Computed values

r²SCAN gives AlLi3H6 (21-34) (R-3, no. 148) (top layer Li2H3, then Li2Al2H6, from the bulk band edges) an electron affinity χ of 1.14 eV. r²SCAN+rVV10 gives CeTl2P2S7 (001) (P21/c, no. 14) (top layer TlS, then P) a surface energy σ of 0.56 J m-2. r²SCAN with HSE06 band edges gives Zn on In's site in AgZn2InS4 (I-42m) (in the growth that favours it most) (remark: further charges may be stable) a defect formation enthalpy with the Fermi energy at midgap of 0.26 eV. r²SCAN gives the (10-11) surface of PrVGe3 (P63/mmc) (ending in half a plane of Ge over V) a workfunction of 4.66 eV. HSE gives CuBC4N4 (110) (P-43m, no. 215) (top layer N, then C, from the bulk band edges) an electron affinity χ of 3.45 eV. r²SCAN with HSE06 band edges gives interstitial O (O_i) in TlKO2 (R-3m, no. 166) a zero-phonon transition energy for electron capture by the q = +1 defect of 1.09 eV and a Franck–Condon shift for electron capture at charge +1 of 0.63 eV. r²SCAN predicts that Rb3VO8C (010) (Cm, no. 8) (top layer Rb, then O) has an average surface stress (fxx + fyy)/2 (positive in tension) of 0.3 N/m. r²SCAN with HSE06 band edges predicts that the H interstitial (H_i) in SnBi12O20 (I23, no. 197) (defect formation energy minimized over growth conditions) has a formation energy in the +1 charge state with the Fermi level at the valence band maximum of -1.60 eV and a formation energy in the -1 charge state with the Fermi level at the valence band maximum of 4.21 eV.